4H-SiC, vanadium on the silicon site neighboring interstitial carbon, 4H polytype, charge +2, spin 1/2, on the quasi-cubic site of Si, about Cs symmetry, nucleus: C with 2 C at 1.44 to 1.46 Å and 1 V at 1.78 Å, part of the defect, 1.78 Å from the atom with the most spin / PBEsol on HSE06 geometries / isotropic ¹³C hyperfine coupling constant: 15.0 MHz / anisotropic ¹³C HFC A_aniso (A∥ = A_iso + 2A_aniso): 19.4 MHz / site spin magnetisation (Voronoi-cell integration): 0.196 electrons
C [Fd-3m], N on C's site next to a vacancy of C, charge 0, spin 1/2, about Cs symmetry, nucleus: C with 3 C at 1.49 to 1.51 Å, with the most spin, mean of 2 alike / r²SCAN on HSE06 geometries (remark: may be spin-contaminated; in a test radical the isotropic part was over 25% off the all-electron value) / isotropic ¹³C hyperfine coupling constant: 260 MHz / anisotropic ¹³C HFC A_aniso (A∥ = A_iso + 2A_aniso): 68.7 MHz